DFT results

AgPt2 in P-3m1
functional: revTPSS
volume: 15 Å³/atom